Computed values

crystal & system & theory & remark & LDOS at E$_{F}$ (cation plane 1) [per eV per cation] & LDOS at E$_{F}$ (cation plane 2) [per eV per cation] & LDOS at E$_{F}$ (cation plane 3) [per eV per cation] & LDOS at E$_{F}$ (cation plane 4) [per eV per cation] & LDOS at E$_{F}$ (cation plane 5) [per eV per cation] & LDOS at E$_{F}$ (cation plane 6) [per eV per cation] \\
\hline
polar o-phase (Pca21) Hf$_{0.5}$Zr$_{0.5}$O$_{2}$ (111) layer between two grounded Rh (111) contacts & 6 cation planes thick, ordered alloy, fcc Rh strained to fit the film, abrupt single-domain model, polarization counted from cubic fluorite, with 1/2 O removed and 1/2 F added for each outermost cation at its top interface, polarized away from the top interface, planes counted from the interface that the polarization points away from & r²SCAN+rVV10 & not checked against measurements & 0.052 & 0.0025 & 0.00014 & 0.00019 & 0.0037 & 0.070 \\
wurtzite AlN(0001) film sandwiched between two Ag(001) electrodes under short-circuit boundary conditions & sharp-interface monodomain model, 8 cation planes numbered from tail to head of P, Ag (fcc, Fm-3m) strained to the film's in-plane cell & r²SCAN+rVV10 & not checked against measurements; the electrode is strained by up to 7.0%; an electrode reconstructed & 0.0030 & 0.0012 & 9.2e-05 & 1e-05 & 6.6e-05 & 0.00026 \\
ferroelectric Pca2_1 Hf$_{0.5}$Zr$_{0.5}$O$_{2}$(001) film sandwiched between Hf(0001) electrodes under short-circuit conditions & 8 cation planes thick, ordered alloy, hcp Hf strained to fit the film, abrupt single-domain model, polarization counted from cubic fluorite, polarized from bottom to top, with one O moved from the film's outermost layer into the electrode at the bottom interface, one per 79 Å², neutral cell, planes counted from the interface that the polarization points away from & r²SCAN+rVV10 & not checked against measurements; the electrode is strained by up to 5.1% & 0.10 & 0.0049 & 0.00046 & 6e-05 & 0.00014 & 0.0018 \\
polar o-phase (Pca21) Hf$_{0.5}$Zr$_{0.5}$O$_{2}$ (111) layer between two grounded Ir (111) contacts & 6 cation planes thick, ordered alloy, fcc Ir strained to fit the film, abrupt single-domain model, polarization counted from cubic fluorite, with 1/2 H added for each outermost cation at its top interface, polarized toward the top interface, planes counted from the interface that the polarization points away from & r²SCAN+rVV10 & not checked against measurements & 0.050 & 0.0028 & 0.00018 & 0.00014 & 0.0033 & 0.054 \\
ferroelectric o-phase (Pca21) HfO$_{2}$ (001) layer between two grounded Ti-terminated TiN (111) contacts & 8 cation planes thick, rock-salt TiN strained to fit the film, abrupt single-domain model, polarization counted from cubic fluorite, with 1/2 O removed and 1/2 N added for each outermost cation at its top interface, polarized away from the top interface, planes counted from the interface that the polarization points away from & r²SCAN+rVV10 & not checked against measurements & 0.089 & 0.0073 & 0.00041 & 3.9e-05 & 0.00011 & 0.0014 \\